First-principles data

Formula  Symmetry  System  Functional  Remark  Result
Ag2AlGaTe4  I-4  -  rSCAN  doubtful: it includes the strain energy of another functional's geometry  formation enthalpy -0.39 eV atom⁻¹
MgInVCl6  P312  -  optB88-vdW  -  average DOS within approximately ±0.2 eV of the Fermi level 0.666 states/eV per atom; spin polarization around the Fermi energy 99.91 %; largest local magnetic moment (spin contribution) 2.047 μB
tetragonal Ta3B2  P4/mbm  gallium on the boron site, 12.5% Ga  r2SCAN  -  cell parameter a 6.273 Å; c 3.318 Å; average distance from the dopant site to its nearest neighbor 2.122 Å; relative change in volume per atom 3.900 %
ordered HfS1.75Se0.25  -  neutral vacant hafnium site (site 2 of 4) in a sheet, 36-atom cell  HSE12  doubtful  E_vac − E_VBM 6.97 eV
tetragonal MoRu2Si(1 1 0) surface  P4/mmm  6.0 Å film  r2SCAN+SOC  -  work function φ 4.70 eV
AsP3  -  selenium on the arsenic site in a sheet, 1 in 12  HSE06  -  substitution energy E_sub 0.91 eV
trigonal Fe2Co2PtNi  P-3m1  -  HSEsol  -  magnetic moment per atom 1.80 μB/atom
orthorhombic HgZn2Te3(0 1 0) surface  Imm2  19.7 Å film  r2SCAN  -  electron affinity χ 3.98 eV